First-principles data

Si: silicon with 4 H added, structure a4dc60; DFT (r2SCAN); energy relative to the initial configuration -3.30 eV